{"compound": "BaCaPBr", "space_group": "R3m", "method": "PET-OMat-S+D3(BJ) (machine-learned potential)", "remark": "without LO-TO splitting", "highest Γ-point phonon frequency [cm⁻¹]": 247}
{"compound": "triclinic InAu2AsS4", "space_group": "P1, No. 1", "system": "at 2 GPa", "method": "PBEsol", "remark": "without LO-TO splitting", "highest Γ-point phonon frequency [cm⁻¹]": 360}
{"compound": "BaMn2Bi2", "space_group": "I4/mmm", "system": "at 0.5 GPa", "method": "PBEsol+SOC", "total magnetic moment per atom [Bohr magnetons per atom]": 0.00}
{"compound": "gamma-indium monoselenide", "space_group": "R3m, No. 160", "system": "[1-100]–[11-20] shear strain: +2.25%", "method": "DD-RSH-CAM", "calculated minimum direct band gap [eV]": 1.491, "expt.": "unstrained InSe (rhombohedral, R3m): smallest direct gap 1.35 eV"}